DFT results

Compound, System, Method, Remark, IAO-derived net atomic charge q(Hf) in the ground state [e]
amorphous HfO2/amorphous Al2O3 heterostructure, Hf atom (bonded to 6 O at 1.99 to 2.22 Å; 2.4 Å from the defect's centre; 1.7 Å into the amorphous HfO2 from the interface) at an O vacancy (charge +2; 0.1 Å into the amorphous Al2O3 from the interface) in a stack, HSE06, one small model of the interface; includes a wider rearrangement of the stack; atoms move off their sites; a lower structure may be missing, 1.57
a-HfO2 on monolayer WSe2, Hf atom (bonded to 6 O at 1.96 to 2.23 Å; 4.9 Å from the defect's centre; 2.9 Å into the amorphous HfO2 from the interface) at interstitial H (charge +1; 1.7 Å into the amorphous HfO2 from the interface) in a stack, HSE06 on HSE06+D3(BJ) geometries, one small model of the interface; includes a wider rearrangement of the stack, 1.55
monoclinic HfO2(001) on amorphous SiO2, Hf atom (bonded to 6 O at 2.06 to 2.33 Å and 1 Si at 2.86 Å; 2.0 Å from the defect's centre; 0.9 Å into the monoclinic HfO2 from the interface) at an O vacancy (charge -1; spin moment 1 μB; 0.6 Å into the amorphous SiO2 from the interface) in a stack, HSE06, one small model of the interface, 1.25